Calculations on Cs₂BeTiO₄ in F4̄3m with r2SCAN meta-GGA yield a formation enthalpy of -2.66 eV per atom.
Calculations on V₂Ir₂Ge₇Si₂ (071) in Imm2 with r2SCAN meta-GGA (remark: may be polar) yield a surface formation energy of 1.48 J/m².
With Boltzmann equation in the hybrid HSE06, we obtain for dialuminium titanium pentaoxide in P1̄ (temperature: 300) a direction-averaged lattice thermal conductivity κ_lat at 300 K from the HSE06 phonon BTE of 13.13 W m⁻¹ K⁻¹, a lowest principal lattice thermal conductivity κ_lat at T = 300 K with the HSE06 hybrid functional of 12.1 W m⁻¹ K⁻¹, an anisotropy factor κ_lat(max)/κ_lat(min) at T = 300 K from the BTE with the HSE06 hybrid functional of 1.17, a mean relative phonon linewidth at 300 K (BTE, HSE06) of 1.22 % and an off-diagonal fraction κ_OD/κ_L at 300 K from phonon Boltzmann transport at the HSE06 level of 5.30 %. In experiments on Al2TiO5 (orthorhombic, Cmcm), the thermal conductivity is 2 W/(m K) (ceramic, 293 K).
Calculations on CsKSb in Pnma (temperature: 300) with r2SCAN+rVV10 yield a lattice thermal conductivity κ_L in the c direction at 300 K from the phonon BTE with the r2SCAN functional of 0.35 W m⁻¹ K⁻¹.